First-principles data

compound; space group; system; method; remark; result
the reaction RuCp2* → Ru(cyclo[CCHCHCHCH])(Cp)* + H* on Al-terminated RuAl(100) precovered with 2.5 (Cp) per nm²; -; 1.61 nm² cell; RPBE//rev-vdW-DF2; "the saddle has no imaginary mode on a rigid slab; the barrier may be too low, as DFT didn't follow the whole path; DFT didn't follow the whole path"; energy of the transition state relative to the gas-phase reactant 3.06 eV
Pd_3 cluster on the clean GaAs(110) surface; -; lowest-energy structure found, unreacted with the surface; r2SCAN+rVV10; "this method missed its lab check; an atom lies within the surface; a much lower form may have been missed; rests on an intact structure that is metastable against reacting with the surface; the heaped form may be barely stable, or a saddle; the flat form isn't level"; "binding energy per atom against isolated adatoms (positive if bound) -0.05 eV; energy to detach one atom as an isolated adatom 0.07 eV; binding energy per atom against free atoms (positive if bound) 3.88 eV"
H adlayer on the Al-terminated Ni2Al3(10-11) surface; -; slab cell with a surface area of 1.21 nm²; rev-vdW-DF2; -; "work function (0.8 per nm²) 4.05 eV; mean Bader charge per adsorbate (0.8 per nm²) -0.72 e; work function (4.1 per nm²) 4.92 eV; mean Bader charge per adsorbate (4.1 per nm²) -0.70 e; work function (10.8 per nm²) 4.69 eV; mean Bader charge per adsorbate (10.8 per nm²) -0.79 e"
amorphous InGaZnO_x (In/Ga/Zn molar ratio 2/3/1); -; O atom (bonded to 1 In and 2 Ga at 1.87 to 2.14 Å), quenched structure 8, no defects; HSE06 on r2SCAN geometries; "such values missed their lab check; a learned potential made the glass"; quadrupole coupling C_Q of ¹⁷O 5.86 MHz
single antimony adatom at a close-packed step of V(110); -; -; transition-state theory on PBEsol; "the same calculation in r2SCAN+rVV10 missed its lab check on barriers; the prefactor is assumed, and may be tenfold off"; "rate per path of descending the step by exchange (25 °C) 1.7e+07 s⁻¹; rate per path of descending the step by exchange (100 °C) 1.7e+08 s⁻¹; rate per path of descending the step by exchange (250 °C) 2.3e+09 s⁻¹; rate per path of descending the step by exchange (400 °C) 9.6e+09 s⁻¹"
Si0.5Ge0.5(100)-(2×1) surface, each dimer atom capped by one Cl; -; etch step (*Ge)2(*GeCl)SiCl + Cl(g) → (*Ge)(*GeCl)SiCl2 + *Ge• (Cl• breaking the Si-Ge back bond, from the Si side), bonded neighbors of one Si in the initial state: Cl (2.04 Å), Ge (2.38 Å), Ge (2.39 Å), Ge (2.46 Å), lateral cell area 1.22 nm²; HSE06-D3(BJ)//r2SCAN+rVV10; "not checked against measurements; one random arrangement of the alloy; without the halogen atom's spin-orbit coupling"; adsorption energy before reaction (negative if bound) -0.24 eV
β-gallium oxide; #12; substitutional carbon on the oxygen site adjacent to substitutional beryllium on the gallium site, charge +3, on the Ga site with 6 O at 1.94 to 2.07 Å and the O site with 4 Ga at 1.87 to 2.07 Å, atom: Be with 4 O at 1.56 to 1.82 Å and 2 Ga at 2.53 Å, part of the defect; PBEsol ΔSCF on r2SCAN geometries; such values missed their lab check, which had only other elements; core-level Be 1s binding-energy shift (relative to Be on Ga's site at charge -1) 2.06 eV
amorphous Ga-Zn mixed oxide with a molar Ga-to-Zn ratio of 1:5; -; O atom (neighbours Ga at 1.90 Å (which has 4 O), Zn at 2.00 Å (4 O), Zn at 2.03 Å (4 O), Zn at 2.12 Å (4 O)), melt-quench model no. 5, without defects, 1 eV smearing, energy calibration from the experimental ZnO peak position; LAK with a full core hole on r2SCAN geometries; "not checked against measurements; a learned potential made the glass"; "peak cross-section of the O K-edge absorption (1st of 2 peaks) 1.38 Mb; peak cross-section of the O K-edge absorption (2nd of 2 peaks) 0.48 Mb"